Calculated properties

Within r2SCAN (VASP), Te_Si at the (111) intrinsic stacking fault in carborundum (SiC) (F-43m) (in the q = 0 charge state) (remark: the charge may not stay on the guest) is found to have a Bader charge of Te (on the site nearest the fault plane) of 1.5 e, a shortest Te-C distance (on the site nearest the fault plane) of 2.075 Å, a displacement of Te off its site (on the site nearest the fault plane) of 0.01 Å, a Bader charge of Te (far from the fault) of 1.5 e, a shortest Te-C distance (far from the fault) of 2.051 Å and a displacement of Te off its site (far from the fault) of 0.01 Å.